{"formula": "amorphous HfO2 with 6.7 F atoms/nm²", "case": "surface Hf atom (bonded to 3 O and 4 F, and to N of the adsorbate; 2.6 Å below the adsorbate-free surface's top heavy atom) beside intact adsorbed SiMe2(NMe2)2, coverage 0.84 per nm²", "xc": "r²SCAN ΔSCF on r²SCAN+rVV10 geometries", "remark": "its lab check passed, but had no case like this; one small patch, and a learned potential made the glass; the surface is metastable, as it has a lower form; less sure for a transition metal in a compound", "E_B(Hf 4f7/2) − E_B(substrate Hf 4f7/2) [eV]": 0.82, "initial-state contribution to the Hf 4f7/2 core-level shift relative to the substrate peak [eV]": 0.74, "final-state term of ΔE_B(Hf 4f7/2) relative to the substrate peak [eV]": 0.08}